Simulation summary

We ran optB88-vdW on ordered Zr0.25Ti0.75C (space group Pm-3m, no. 221) and found that its heat of formation is -0.94 eV per atom.

We ran PET-OMat-S (machine-learned potential) on bismuth diselenide (BiSe2) (space group P-1, no. 2) (remark: doubtful: it includes the strain energy of another functional's geometry) and found that its heat of formation is -0.27 eV per atom.